{"formula": "Cu₂MgO₃", "sg": "Pmmn", "case": "uniaxial strain ε = -0.5% along [100]", "xc": "optPBE-vdW", "remark": "doubtful: the average over energy may be far from the value at the Fermi level itself, and can even change the other way", "density of states within about 0.4 eV of the Fermi level [states/eV per atom]": 0.386}
{"formula": "FeMnO₇Sr₃", "sg": "I4mm", "xc": "r2SCAN", "density of states within about 0.4 eV of the Fermi level [states/eV per atom]": 0.105, "spin polarisation near the Fermi level [%]": 53.25, "largest spin moment on one atom [μB]": 3.142}